Simulation summary

According to hybrid DFT (HSE06), a Zn atom occupying an Ag lattice site in AgAu5 (P-6m2, no. 187) (1 out of 4) (remark: doubtful) has a substitution energy of -0.41 eV. According to hybrid DFT (HSE06), an Ag atom occupying a Cu lattice site in CuAsO4 (I-4, no. 82) (1 out of 4) (remark: doubtful: it includes the strain energy of another functional's geometry) has a substitution energy of 1.29 eV. At the EAM (force field) level, a (10-10) slab of Cu3Co2Ti3 (P-62m, no. 189) (5.6 Å thick) shows a surface energy of 1.71 J/m2. According to DFT (LDA), the neutral Cl vacancy in SnNaF2Cl (P21/m, no. 11) (vs. pure elements, 30 atoms/cell) (remark: doubtful: it includes the strain energy of another functional's geometry) has a formation energy of 3.69 eV.